Simulation summary

an interstitial O2 molecule in amorphous InGaZnO4, at a site beside a void where it rests at charge 0 as a triplet O2 molecule, with O bonded to no metal, and O bonded to Zn at 2.46 Å by HSE06 (remark: a learned potential made the glass; not checked against measurements, and a related check on crystals missed; one site in one model) -> transition level below conduction band (0/-2) 0.77 eV, transition level below conduction band (0/-1) 1.26 eV, transition level below conduction band (-1/-2) 0.28 eV